Computed values

Ta2Se in P4/nmm | HSE06+D3(BJ) (remark: doubtful: it includes the strain energy of another functional's geometry) | E_f -0.56 eV per atom
hexagonal hafnium chromium boride Hf2CrB6 in P6/mmm | PBEsol | E_f -0.78 eV per atom
Ca3LaGe2 in Pmc21 | PBEsol | E_f -0.61 eV per atom
orthorhombic vanadium tungsten carbide VW3C4 in Fmm2 | r2SCAN-L (remark: doubtful: it includes the strain energy of another functional's geometry) | E_f -0.20 eV per atom
rhombohedral GeCr2VSe6 in R3 | MACE-MPA-0 (machine-learned potential) | E_f -0.43 eV per atom
hexagonal Sc2TeSe in P-6m2 | HSE06 (remark: doubtful: it includes the strain energy of another functional's geometry) | E_f -1.52 eV per atom
monoclinic Fe-Co-Ni-Pt compound FeCoNi3Pt3 in C2/m | GAM | E_f -0.12 eV per atom
rhombohedral Sr4Pb4S4Te3Se in R3m | MACE-MPA-0 (machine-learned potential) | E_f -1.22 eV per atom
tetragonal cesium potassium sodium sulfide Cs6KNaS4 in I-42m | PET-MAD-S 1.6 (machine-learned potential) | E_f -1.19 eV per atom
YScPd2Ga2 in P-3m1 | WC (remark: doubtful: it includes the strain energy of another functional's geometry) | E_f -0.89 eV per atom
monoclinic Zr5SeS3 in Cm | SOGGA11 (remark: doubtful: it includes the strain energy of another functional's geometry) | E_f -1.37 eV per atom
tetragonal titanium molybdenum tungsten phosphide Ti4MoWP4 in P4/m | PET-OMAD-S (machine-learned potential) | E_f -1.05 eV per atom
trigonal Zn4SeTe3 in P3m1 | rSCAN (remark: doubtful: it includes the strain energy of another functional's geometry) | E_f -0.61 eV per atom
orthorhombic Sn2STe in Pmc21 | RPA@r2SCAN | E_f -0.38 eV per atom
monoclinic strontium aluminum arsenide Sr3Al2As4 in C2/m | HSE06 (remark: doubtful: it includes the strain energy of another functional's geometry) | E_f -1.06 eV per atom
tetragonal Ni7As2Te in I4/mmm | PET-OMat-S (machine-learned potential) | E_f -0.13 eV per atom